Simulation summary

| Crystal | Symmetry | Theory | Mean atomic volume [A^3/atom] |
|---|---|---|---|
| RuCoNi<sub>2</sub> | F-43m | AM05 | 11.3 |
| ScTaO<sub>4</sub> | P-4m2 | AM05 | 10.4 |
| HfZr2Se6 | P-3m1 | DFT (PBEsol) | 22.6 |
| Zr<sub>2</sub>V<sub>12</sub>Fe<sub>5</sub> | R-3m | DFT (PBE) | 14.1 |